First-principles data

HSE06+D3 gives Bi3SbS8 [Cm] an energy of mixing from BiS2 and SbS2 in the C2/m structure of 3.692 meV/atom.
PBEsol+DMFT predicts that scandium manganese silicide (ScMnSi) [Pnma] has a largest lasting moment of a d shell in the paramagnet of 2.787 μB and a largest instantaneous moment of a d shell of 3.155 μB.
r²SCAN+D3(BJ) predicts that a neutral Zr vacancy in radium zirconium oxide (Ra2ZrO4) [I4/mmm] (35-atom supercell, referenced to the pure elements) has a formation energy of 16.4 eV.
HSE06 hybrid DFT predicts that Au incorporated on the Ta sublattice in ferroelectric LiTaO3 (1 of 14 replaced) has a substitution energy of 12.8 eV.
HSE06 hybrid DFT predicts that Ag6Cd2HgSn3S6Se6 [P1] has a mean distance from Cd to its 4 nearest neighbours of 2.622 Å.
vdW-DF-cx predicts that a substitutional Mo atom in fcc Ir [Fm-3m] (1 of 27 replaced) (remark: doubtful: it includes the strain energy of another functional's geometry) has a substitution energy of -1.6 eV.
DFT (PBEsol) predicts that intermetallic SrPd2In [R-3m] has an elastic constant C33 of 62.93 GPa, an elastic constant C44 of 17.13 GPa, a Poisson's ratio (Hill average) of 0.291, a longitudinal speed of sound in a polycrystal of 3.479 km/s, a transverse speed of sound in a polycrystal of 1.888 km/s and an elastic Debye temperature of 219.9 K.
r2SCAN meta-GGA gives intermetallic BaMg2Au3 [P4/mmm] a volume of 22 Å³ per atom.
SG4 gives RuCoAl2 [Cmmm] a volume of 12 Å³ per atom.
DFT (PBEsol) predicts that the rhombohedral BaBiO3(11-20) surface (d_slab = 6.2 Å) has an ionization potential of 5.3 eV.
DFT (PBEsol) gives Pt substituting for Rh (site 2 of 2) in Ru3Rh2Co7 [P3m1] (12.5% Pt) a density of states within about 0.4 eV of the Fermi level of 1.159 states/eV per atom, a spin polarisation near the Fermi level of -11.15 %, a net spin moment of the cell of 42.35 μB and a largest spin moment on one atom of 1.760 μB.
DFT (PBEsol) predicts that a (100)-oriented surface of europium carbide (EuC2) [I4/mmm] (d_slab = 3.8 Å) has a surface energy of 1.0 J/m².
r²SCAN+D3(BJ)-ATM predicts that Cl substituting for S (site 2 of 6) in a sheet of W4MoS6Te4 (1 in 18) (remark: doubtful: the run may have ended in a false, metastable or unconverged electronic or spin state) has a net spin moment of the cell of 0.000 μB and a largest spin moment on one atom of 0.000 μB.
r²SCAN+D3(BJ) predicts that As incorporated on the S sublattice (site 5 of 7) in HfSn3S7Se [Cm] (1 of 14 replaced) has a substitution energy of 2.2 eV.
HSEsol gives a (100) film of Sc2Ni6Si (about 8 Å thick (on the ordered crystal's own axes)) a density of states within about 0.2 eV of the Fermi level of 0.436 states/eV per atom.
r2SCAN meta-GGA predicts that the intermetallic YCu2Ga2(100) surface [P4/nmm] (d_slab = 6.1 Å) has a mean distance to the nearest neighbour of 2.512 Å, a distance between the film's outermost nuclei of 4.469 Å and a shortest distance between two atoms of 2.312 Å.
r2SCAN meta-GGA gives Se incorporated on the N sublattice (site 3 of 3) in magnesium lanthanum niobium nitride (Mg2LaNbN4) [Pmn21] (1 of 16 replaced) a net spin moment of the cell of 1 μB and a largest spin moment on one atom of 0.243 μB.
DFT (PBEsol) gives the intermetallic Mg3Bi2(0001) surface [R-3c] (d_slab = 17.2 Å) a calculated smallest direct gap of 0.275 eV.
r2SCAN meta-GGA predicts that Y6Ni6AlGa2 [Immm] has a density of states within about 0.4 eV of the Fermi level of 0.707 states/eV per atom and an energy of mixing from Y2Ni2Ga and Y2Ni2Al in the Immm structure of -0.343 meV/atom.
r2SCAN meta-GGA predicts that Fe12Ga2SiGe [I4/mmm] (remark: doubtful: it includes the strain energy of another functional's geometry) has an energy of mixing from Fe6GaSi and Fe6GaGe in the P4/mmm structure of -0.718 meV/atom.
DFT (PBEsol) gives a neutral O vacancy (6-fold site) in calcium indium oxide (Ca6InO8) [Fm-3m] (supercell size: 30 atoms) a density of states within about 0.4 eV of the Fermi level of 0.024 states/eV per atom.
r2SCAN meta-GGA gives intermetallic Mn3Co [P4/mmm] (remark: doubtful) a density of states within about 0.4 eV of the Fermi level of 0.432 states/eV per atom, a spin polarisation near the Fermi level of 13.74 % and a largest spin moment on one atom of 3.733 μB.
DFT (PBEsol) predicts that K incorporated on the Sr sublattice (10-fold site) in strontium ruthenium oxide (SrRuO3) [C2221] (1 of 8 replaced) has a density of states within about 0.4 eV of the Fermi level of 0.587 states/eV per atom.
AM05 predicts that HfCo4Ag [F-43m] has a density of states within about 0.4 eV of the Fermi level of 1.253 states/eV per atom, a spin polarisation near the Fermi level of -62.18 % and a largest spin moment on one atom of 1.304 μB.